DFT results

| Crystal | Space group | Theory | Alloy formation enthalpy from the Fm-3m parent compounds NaBr and NaCl [meV per atom] |
|---|---|---|---|
| Na<sub>2</sub>BrCl | No. 123 | RPA@r²SCAN | 11.33 |